β-Si3N4(0001) surface terminated with 6.0 NH2 and 6.0 NH per nm², band of the bend of NH bonded to two Si (the highest in wavenumber of 3 such; one mode per cell) at the reacting site after the step N-H* + B2H6 → N-B2H5* + H2, 1.5 nm² cell | GGA-PBEsol (remark: not checked against measurements; the product may have lower forms; rough, from few k-points) | infrared intensity (per cell, summed over both in-plane directions) 99 km/mol
H-terminated Si(111) (apart from the reaction site), band of the antisymmetric Ge-H stretch of GeH3 bonded to Si (4 modes per cell) at the reacting site after the step Ge2H6(g) → GeH3* + GeH3* (at two neighbouring top atoms (bare Si and bare Si)), 1.2 nm² cell | GGA-PBEsol (remark: not checked against measurements; the product may have lower forms; rough, from few k-points) | infrared intensity (per cell, summed over both in-plane directions) 660 km/mol
bare (111)-oriented Al, band of the antisymmetric C-H stretch of CH3 bonded to Si (6 modes per cell) at the reacting site before the step SiMe3* → SiMe2* + Me* (earlier: SiMe3(NMe2) dissociates at its bond to NMe2), 1.1 nm² cell | rev-vdW-DF2 (remark: not checked against measurements) | infrared intensity (per cell, field normal to the surface) 26 km/mol
amorphous InGaZnO4 with 6.9 OH per nm², band of the skeletal bend at Al bonded to four O (mixed with the Ga-O stretch of O bonded to Al, Ga and Zn; the higher in wavenumber of 2 such; one mode per cell) at the reacting site after the step O-AlMe(OiPr)* + H2O → O-Al(OH)(OiPr)* + CH4 (earlier: AlMe2(OiPr) monomer binds at O-H and loses Me as CH4), 1.2 nm² cell | rev-vdW-DF2 (remark: not checked against measurements; one small patch, and a learned potential made the glass; the product may have lower forms; less sure, as it couples to atoms that were held) | infrared intensity (per cell, field normal to the surface) 32 km/mol
ruthenium(0001) carrying a quarter monolayer of oxygen in hcp hollows, (2×2), band of the antisymmetric deformation of CH3 bonded to Ru (mixed with the antisymmetric deformation of CH3 bonded to In; 2 modes per cell) at the reacting site after the step InMe3 → InMe2* + Me*, 1.0 nm² cell | r2SCAN+rVV10 (remark: not checked against measurements; the product may have lower forms) | infrared intensity (per cell, field normal to the surface) 0.0 km/mol
amorphous SiO2 with 4.1 OH per nm², band of the Si-O stretch of OH bonded to Si (mixed with the motion of the slab's own bonds; the 3rd highest in wavenumber of 3 such; one mode per cell) at the reacting site after the step O-H* + HfCl4 → O-HfCl3* + HCl, 1.5 nm² cell | r2SCAN+rVV10 (remark: not checked against measurements; one small patch, and a learned potential made the glass; the product may have lower forms) | infrared intensity (per cell, field normal to the surface) 1.9 km/mol
H-terminated Ge(110) (apart from the reaction site), band of the scissor of SiH2 bonded to C and Ge (one mode per cell) at the reacting site after the step SiH3CH3(g) → SiH2CH3* + H* (at two bonded surface atoms (bare Ge and bare Ge)), 1.4 nm² cell | r2SCAN+rVV10 (remark: not checked against measurements; the product may have lower forms) | infrared intensity (per cell, field normal to the surface) 0.6 km/mol
bare Cu2O(111) surface, band of the Cu-O stretch of O bonded to three Cu and Hf (mixed with the antisymmetric Hf-O stretch of O bonded to three Cu and Hf; the lower in wavenumber of 2 such; one mode per cell) at the reacting site after the step HfCl4 → HfCl3* + Cl*, 1.2 nm² cell | r2SCAN+rVV10 (remark: not checked against measurements; another termination may be more stable; the product may have lower forms) | infrared intensity (per cell, field normal to the surface) 0.0 km/mol
bare (111)-oriented Cu, band of the C-H stretch of CH bonded to two C and Ru (5 modes per cell) at the reacting site after the step RuCp2 → Ru(C5H5)* + C5H5*, 0.9 nm² cell | rev-vdW-DF2 (remark: not checked against measurements; the product may have lower forms) | infrared intensity (per cell, field normal to the surface) 1.8 km/mol
amorphous Al2O3 surface carrying 7.2 × 10¹⁴ OH/cm², band of the Al-O stretch of OH bonded to Al and Hf (one mode per cell) at the reacting site after the step O-H* + HfCl4 → O-HfCl3* + HCl, 1.1 nm² cell | GGA-PBEsol (remark: not checked against measurements; one small patch, and a learned potential made the glass; other bonds also changed, which the equation doesn't show; the product may have lower forms) | infrared intensity (per cell, field normal to the surface) 11 km/mol
hydroxylated (001) surface of monoclinic ZrO2 with 7.5 bridging OH groups per nm², band of the Zr-O stretch of O bonded to Mo and Zr (one mode per cell) at the reacting site after the step O-H* + MoO2Cl2 → O-MoO2Cl* + HCl, 1.1 nm² cell | GGA-PBEsol (remark: not checked against measurements; the product may have lower forms; less sure, as it couples to atoms that were held; rough, from few k-points) | infrared intensity (per cell, summed over both in-plane directions) 7.0 km/mol
bare (110)-oriented Mo, band of the rock of CH3 bonded to C (4 modes per cell) at the reacting site after the step Ru(dmbd)(CO)3 → Ru(dmbd)(CO)2* + CO* (dmbd = 2,3-dimethylbutadiene), 1.1 nm² cell | GGA-PBEsol (remark: not checked against measurements; the product may have lower forms) | infrared intensity (per cell, field normal to the surface) 13 km/mol
hydroxylated hexagonal La2O3(0001), with 10.0 OH per nm², band of the Hf-O stretch of OH bonded to Hf and two La (mixed with the skeletal bend at La bonded to eight O; one mode per cell) at the reacting site before the step O-HfCl3* + H2O → O-HfCl2(OH)* + HCl (earlier: HfCl4 binds at O-H and loses Cl as HCl), 1.2 nm² cell | GGA-PBEsol (remark: not checked against measurements; one of several forms of this termination; rough, from few k-points) | infrared intensity (per cell, summed over both in-plane directions) 120 km/mol
NH2/H-terminated AlN(10-10) (one NH2 on each surface Al, one H on each surface N), band of the torsion of NH2 bonded to Al (mixed with the wag of NH2 bonded to Al; rock of NH2 bonded to Al; one mode per cell) at the reacting site before the step N-H* + MoO2Cl2 → N-MoO2Cl* + HCl, 0.9 nm² cell | r2SCAN+rVV10 (remark: not checked against measurements; less sure, as it couples to atoms that were held) | infrared intensity (per cell, field normal to the surface) 16 km/mol
hydroxylated monoclinic HfO2(-111) slab carrying 2.3 bridging and 2.3 terminal OH groups per square nanometer, band of the antisymmetric Si-C stretch of CH3 bonded to Si (mixed with the rock of CH3 bonded to Si; 2 modes per cell) at the reacting site after the step O-H* + SiMe3(NMe2) → O-SiMe3* + HNMe2, 1.3 nm² cell | r2SCAN+rVV10 (remark: not checked against measurements; the product may have lower forms) | infrared intensity (per cell, field normal to the surface) 0.4 km/mol
H-covered (2×2)-In0.5Ga0.5P(001), band of the P-H stretch of PH bonded to Ga, In and P (one mode per cell) at the reacting site before the step Zn(CH3)2(g) + H* → ZnCH3* + CH4(g) (at a surface P atom; with one H on each dimer), 1.3 nm² cell | GGA-PBEsol (remark: not checked against measurements; rough, from few k-points) | infrared intensity (per cell, summed over both in-plane directions) 3.5 km/mol